First-principles data

In experiments on unstrained MnS (Fm-3m), the density is 3990 kg/m³ (298 K). With DFT-PBE, we obtain for alpha-manganese sulfide [Fm-3m, no. 225] ((001) biaxial strain, ε = +2.4%) (remark: not the ground state) a mass per unit volume of 4.197 g cm⁻³, a mean nearest-neighbour distance of 2.521 angstrom, a minimum first-shell distance around Mn of 2.521 angstrom, a first-shell Mn bond distance (max.) of 2.613 angstrom and a relative change in the (001) interplanar spacing of -1.161 %. With DFT (LDA), we obtain for cotunnite (PbCl2) [Pnma] (+2.25% biaxial strain in the (010) plane) (remark: doubtful) an electron effective mass of 0.88 m₀. Calculations on GeSi₃ [R3m, no. 160] (at 3 gigapascals) with DFT-PBEsol yield an a of 3.847 angstrom, a unit-cell parameter c of 18.83 angstrom, a mass per unit volume of 3.237 g cm⁻³, a mean nearest-neighbour distance of 2.342 angstrom, a minimum first-shell distance around Si of 2.328 angstrom and a first-shell Si bond distance (max.) of 2.383 angstrom. Calculations on COSiSr [P3m1, no. 156] with DFT-PBEsol yield an enthalpy of formation of 0.04 eV per atom. With SevenNet-0 (machine-learned potential), we obtain for gallium aluminum tin oxide (Ga₂Al₂SnO₈) [C2/m, no. 12] a min. optical phonon freq. at Γ (imag. as negative) of 103.6 cm^-1. With DFT-PBE, we obtain for AsIn₈P₇ [Cm, no. 8] a cell volume per atom of 26.8 A^3/atom. Calculations on 2H-copper indium oxide (+3% [0001] uniaxial strain) with PET-OMAD-S (machine-learned potential) yield a min. optical phonon freq. at Γ (imag. as negative) of 38.76 cm^-1. Calculations on tungsten cobalt silicide (WCoSi) [Amm2, no. 38] (-0.8% [010] uniaxial strain) with DFT-PBEsol yield a near-Fermi-level density of states (DOS, window half-width ≈ 0.4 eV) of 0.598 states/eV per atom. With DFT-PBE, we obtain for TaNbCo₆ intermetallic [P4/mmm, no. 123] ([110], [001] shear strain component = +3.6%) a near-Fermi-level density of states (DOS, window half-width ≈ 0.2 eV) of 1.020 states/eV per atom, a strain energy of 8.059 meV atom⁻¹ and a shear stress component of 5.974 GPa. Calculations on Ge₂HgSnTe₅ [P3m1, no. 156] with DFT (LDA) (remark: doubtful: it includes the strain energy of another functional's geometry) yield an enthalpy of formation of -0.07 eV per atom. With DFT-PBE, we obtain for delafossite AlAuO₂ [R-3m, no. 166] a second-order elastic constant C13 of 91.88 GPa, a second-order elastic constant C33 of 447.6 GPa, a second-order elastic constant C44 of 35.65 GPa, a VRH Poisson's ratio of 0.317, a speed of sound (longitudinal, polycrystalline) of 5.391 km s⁻¹ and a transverse wave speed c_T in a polycrystalline solid of 2.792 km s⁻¹. Calculations on ClHNa₂ [R-3m, no. 166] ((0001) biaxial strain, ε = -0.8%) with DFT (r2SCAN) yield a calculated energy band gap of 4.65 eV. Calculations on As₂Ga₅N₄Sb [P3m1, no. 156] with PET-MAD-S 1.6 (machine-learned potential) yield a second-order elastic constant C11 of 170.7 GPa, a second-order elastic constant C12 of 85.76 GPa, a second-order elastic constant C13 of 28.42 GPa, a second-order elastic constant C33 of 118.5 GPa and a second-order elastic constant C44 of -6.67 GPa. With DFT-PBE, we obtain for niobium ruthenium oxide (NbRuO₄) [Cmmm, no. 65] a near-Fermi-level density of states (DOS, window half-width ≈ 0.2 eV) of 0.656 states/eV per atom. Calculations on a two-dimensional structure of copper(I) chloride with DFT (LDA) (remark: without LO-TO splitting) yield a maximum zone-center phonon frequency (no LO-TO splitting) of 228 cm^-1. With DFT-PBEsol, we obtain for C₂HfSiTa₂ [P-3m1, no. 164] a near-Fermi-level density of states (DOS, window half-width ≈ 0.2 eV) of 0.580 states/eV per atom. Calculations on Hg₃SSeTe [Imm2, no. 44] with DFT (LDA) yield a cell volume per atom of 28.8 A^3/atom. Calculations on Sc2GeSi [Amm2] with DFT-PBE yield a near-Fermi-level density of states (DOS, window half-width ≈ 0.2 eV) of 0.503 states/eV per atom and a mean Fermi speed of 4.423 10⁵ m/s. With r2SCAN+D3(BJ), we obtain for cesium sodium fluoride (CsNaF₂) [P4/mmm, no. 123] (remark: doubtful) a directionally averaged hole effective mass (harmonic mean) of 1.382 m₀. Calculations on a two-dimensional structure of Se₃TeW₂ (+1.5% in-plane uniaxial strain perpendicular to the shortest lattice vector) with HSE06@PBE yield a calculated energy band gap of 2.00 eV. Calculations on scandium tin bismuth oxide (ScSn₂BiO₆) [Imm2, no. 44] (at 2 gigapascals) with DFT-PBE yield a cell volume per atom of 15.0 A^3/atom. With WC, we obtain for TiCoNi₂Al₂ intermetallic [P3m1, no. 156] a near-Fermi-level density of states (DOS, window half-width ≈ 0.2 eV) of 0.778 states/eV per atom. With DFT-PBE, we obtain for indium aluminum arsenide (In₃AlAs₄) [R3m, no. 160] an enthalpy of formation of -0.29 eV per atom. Calculations on titanium tantalum nitride (TiTaN₂) [I4₁/amd, no. 141] with PET-OMAD-S (machine-learned potential) yield a min. optical phonon freq. at Γ (imag. as negative) of -114.2 cm^-1. Calculations on fluorite O₂Pr (at 8 gigapascals) with PET-OMat-S (machine-learned potential) (remark: without LO-TO splitting) yield a maximum zone-center phonon frequency (no LO-TO splitting) of 410 cm^-1. Calculations on Mg2TiSiO6 [R3] (-0.8% biaxial strain in the (10-10) plane) with mBJ (remark: doubtful) yield an electron effective mass of 3.76 m₀. With DFT-PBE, we obtain for indium gold selenide (InAuSe) [Cmme, no. 67] (remark: doubtful) an enthalpy of formation of -0.05 eV per atom. Calculations on AlGe₂SbSe₅ [P3m1, no. 156] (at 1 gigapascals) with rSCAN yield a calculated minimum direct energy gap of 0.621 eV. Calculations on GeSi₆ [R3m, no. 160] (under biaxial strain of +2% in the (0001) plane, other dimensions fixed) with TPSS yield an electron effective mass of 0.28 m₀. Calculations on CGePb₆ [Cm, no. 8] with PET-OMat-S (machine-learned potential) yield a modulus of rigidity (Hill average) of 8.14 GPa, a Young's modulus (Voigt–Reuss–Hill average) of 22.43 GPa, a VRH Poisson's ratio of 0.378, a speed of sound (longitudinal, polycrystalline) of 2.155 km s⁻¹, a transverse wave speed c_T in a polycrystalline solid of 0.954 km s⁻¹ and a Θ_D (elastic) of 102.2 K. Calculations on scandium yttrium nitride (ScYN₂) [P4/mmm, no. 123] with PET-OMat-S (machine-learned potential) yield a second-order elastic constant C44 of 135.5 GPa. With PET-OMAD-S (machine-learned potential), we obtain for orthorhombic barium metaplumbate (+0.5% [100] uniaxial strain) (remark: without LO-TO splitting) a maximum zone-center phonon frequency (no LO-TO splitting) of 573 cm^-1.